Calculated properties

* PtPdTe2Se2 (P21/c, #14), P replacing Se (P(Se)), substitution level 1/8: HSE (remark: doubtful: it includes the strain energy of another functional's geometry) ΔE_sub -0.17 eV
* TiTaCo3Cu (R3m, #160), Hf replacing Ti (Hf(Ti)), substitution level 1/4: r2SCAN+rVV10 ΔE_sub -0.15 eV
* Al2SiSe (I-42d, #122), Ge replacing Si (Ge(Si)), substitution level 1/8: r2SCAN+SOC ΔE_sub -0.27 eV
* In5GaAs3Sb3 (Pmm2), Si substituting for In (site 5 of 5), 1 in 10: BEEF-vdW (remark: doubtful) ΔE_sub 1.02 eV
* V2TaMoS8 (P-6m2), Cl substituting for S (site 4 of 4), 1 in 24: HSE06+D3(BJ) ΔE_sub -0.48 eV
* Ti3MoSi4 (Pmmm, #47), Ta replacing Mo (Ta(Mo)), substitution level 1/4: GGA-PBEsol ΔE_sub -0.24 eV
* TaRh7 (Fm-3m), Ru substituting for Rh (next to 12 Rh), 1 in 28: r²SCAN ΔE_sub -0.13 eV
* TaSi2 (P3212, #153), Au replacing Si (Au(Si)), substitution level 1/18: PET-MAD-S 1.6 (machine-learned potential) ΔE_sub 1.65 eV
* Ba3YSb3 (C2/c), Sr substituting for Ba (4-fold site), 1 in 12: MS0 (remark: doubtful: it includes the strain energy of another functional's geometry) ΔE_sub 0.16 eV
* Ti2Ag (I4/mmm, #139), Si replacing Ti (Si(Ti)), substitution level 1/18: r²SCAN ΔE_sub -0.66 eV
* triclinic La2W2O9, Sc replacing La (Sc(La)) (site 1 of 2), substitution level 1/4: r²SCAN ΔE_sub 2.20 eV
* L12 Fe3Pt (Pm-3m), Sn substituting for Pt, 1 in 8: HSE (remark: doubtful: the cells may be in different spin or electronic states, so their differences needn't come from the stated change) ΔE_sub 1.15 eV
* InTe (Fm-3m, #225), Si replacing In (Si(In)), substitution level 1/16: DFT-LDA (remark: doubtful: it includes the strain energy of another functional's geometry) ΔE_sub 1.07 eV
* Hf2CSn (R-3m, #166), Zr replacing Hf (Zr(Hf)), substitution level 1/14: HSE ΔE_sub -0.17 eV
* Ba3Hf2BiO9 (P-3, #147), Eu replacing Ba (Eu(Ba)) (site 2 of 2), substitution level 1/9: GGA-PBEsol (remark: doubtful: the cells may be in different spin or electronic states, so their differences needn't come from the stated change) ΔE_sub -0.17 eV
* BaAuZnIn (R3m, #160), Cd replacing In (Cd(In)), substitution level 1/8: r²SCAN ΔE_sub 0.22 eV
* Zr3Pd4Ge2Si2 (C2/m, #12), Ga replacing Si (Ga(Si)), substitution level 1/6: r²SCAN ΔE_sub 0.39 eV
* ScAl3N4 (P3m1, #156), Si replacing Al (Si(Al)) (site 4 of 6), substitution level 1/18: WC (remark: doubtful: it includes the strain energy of another functional's geometry) ΔE_sub 1.75 eV
* tavorite-type FeSO4F (C2/c, #15), Ti replacing Fe (Ti(Fe)), substitution level 1/4: r²SCAN (remark: not the ground state; doubtful) ΔE_sub -4.92 eV
* Cd4Hg3S5Se2 (Cm, #8), I replacing Se (I(Se)) (next to 3 Cd and 1 Hg), substitution level 1/6: DFT-LDA (remark: doubtful: it includes the strain energy of another functional's geometry) ΔE_sub 0.13 eV
* 2H-SnS2 (P-3m1, #164), Li replacing Sn (Li(Sn)), substitution level 1/9: MACE-MPA-0+D3(BJ) (machine-learned potential) ΔE_sub 1.49 eV
* In3AlO6 (P-6m2, #187), N replacing O (N(O)) (next to 4 In), substitution level 1/18: HSE (remark: doubtful: it includes the strain energy of another functional's geometry) ΔE_sub 5.30 eV
* Ti2NbMn3 (P4/mmm, #123), vanadium replacing Ti, substitution level 1/8: GGA-PBEsol ΔE_sub 0.01 eV
* Pb2TiNbO6 (Fm-3m), In substituting for Pb, 1 in 8: PET-MAD-S 1.6 (machine-learned potential) ΔE_sub -0.33 eV
* MgHg2Zn5S8 (P3m1, #156), Ga replacing Zn (Ga(Zn)) (site 4 of 5), substitution level 1/15: HSE ΔE_sub 1.55 eV
* rhombohedral Bi2Te3 (R-3m, #166), Ta replacing Bi (Ta(Bi)), substitution level 1/14: r²SCAN (remark: doubtful: it includes the strain energy of another functional's geometry) ΔE_sub 0.94 eV
* FeSi-type RuGe, Mn replacing Ru (Mn(Ru)), substitution level 1/16: GGA-PBEsol (remark: doubtful) ΔE_sub 0.43 eV
* Pb3O4 (P42/mbc), Al substituting for Pb (3-fold site), 1 in 12: r2SCAN+rVV10 ΔE_sub -3.08 eV
* Sc5Co2Te (Fmmm, #69), Bi replacing Sc (Bi(Sc)) (4-fold site), substitution level 1/20: HSE ΔE_sub -0.61 eV
* Mo2V2S5Te3 (P3m1, #156), I replacing Te (I(Te)) (site 1 of 3), substitution level 1/9: rVV10 ΔE_sub 0.12 eV
* Zr2AgIn (I4/mmm, #139), Mg replacing In (Mg(In)), substitution level 1/8: mBEEF (remark: doubtful: it includes the strain energy of another functional's geometry) ΔE_sub 1.03 eV
* Pd2AuGa2 (P4/mbm), Cu substituting for Au, 1 in 6: BEEF-vdW (remark: doubtful: it includes the strain energy of another functional's geometry) ΔE_sub 0.32 eV